Simulation summary

Formula; Space group; Case; Method; Remark; Result
H-terminated Si(100)-(2×1) (one H per dimer atom); -; etch step (*Si)2(*SiH)Si• + HCl(g) → (*Si)2(*SiH)SiCl + H(g) (the dangling bond taking Cl from HCl), 1.18 nm² cell; r2SCAN+rVV10; its k-points omit Γ, so the gap may be too wide; "position of the slab's highest filled level prior to reaction, with the vacuum level set to zero -5.10 eV; LUMO level of the slab before the etch step (E_vac = 0) -3.97 eV; vacuum-referenced energy of the slab's highest occupied state after reaction and desorption of any volatile product -5.46 eV"
S-treated OSi2≡Si dangling bond near the interface of the HfO₂/SiO₂ bilayer on Si(001); -; 0.6 Å into the Si from interface 1, the upper (001) face of Si against SiO2; r2SCAN meta-GGA; "one site in one model; a lower structure may be missing; the passivant also bonds to other atoms; its rebonding leaves an atom further out short of a bond; the same calculation in HSE06 missed its lab check"; E(0/-1) − EV, with EV of Si 0.22 eV
perovskite NdAlO3; -; stress-free, space group R-3c; r2SCAN+rVV10; not checked against measurements; "shortest pseudocubic lattice constant 3.746 Å; middle pseudocubic lattice constant 3.747 Å; longest pseudocubic lattice constant 3.747 Å; volume per formula unit 52.60 Å^3; maximum atomic offset with respect to the ideal structure 0.25 Å"
gallium nitride (GaN); -; Fᵢ–Al_{Ga}, charge 0, spin 1/2, about Cs symmetry, nucleus: N with 4 Ga at 1.93 to 1.97 Å, 2.69 Å from the atom with the most spin; r2SCAN on HSE06 geometries; this charge is never the stable one; "¹⁴N NQCC 0.30 MHz; local spin population from Voronoi analysis 0.085 electrons"
individual Hf atom on the (110) surface of Rh; -; -; DFT (PBEsol); "the same calculation in r2SCAN+rVV10 missed its lab check on metal adatoms; one such structure, met by chance"; free-atom-referenced adsorption energy once the atom has entered or restructured the surface -9.282 eV
Pb-doped In₂O₃ (Ia-3, 9.5×10²⁰ cm⁻³, 3.12% of In sites substituted); -; periodic array of neutral dopants, site beside 6 O, at the undoped r2SCAN lattice, site symmetry 2, no spin-orbit coupling; HSE06 on r2SCAN geometries; "not checked against measurements; another form is close in energy, and other methods may prefer it; unreliable, as the coarse k-mesh may polarize the carriers falsely; its carriers are neither clearly free nor bound"; "net magnetic moment per dopant 1 Bohr magnetons; Pb magnetic moment 0.27 Bohr magnetons; magnetic moment on the atoms neighboring Pb 0.42 Bohr magnetons"
ordered In₀.₁₂₅Al₀.₈₇₅N; Cm, #8; Pd_{In} center, an ordered alloy, with chemical potentials relative to the elements of -1.53 eV for Pd and 0 eV for In; r2SCAN with HSE06 band edges; "an unsure finite-size correction; not checked against measurements"; E_f(q = -3, EF = E_VBM) 15.90 eV
cubic BAs; F-43m; Ba on B's site; DD-RSH-CAM; this method missed its lab check on levels; spectral width of the emission at room temperature (h⁺ capture, initial q = -1) 0.24 eV